La2Pd2Ag (space group Cmmm, No. 65) by DFT (PBEsol) → volume 24 Å³ per atom